{"formula": "Lu2SnSe", "sg": "R-3m, #166", "xc": "LDA", "volume per atom [Å³ per atom]": 23.5}
{"formula": "MoSSe", "sg": "P21/m, #11", "xc": "r2SCAN+rVV10", "volume per atom [Å³ per atom]": 19.7}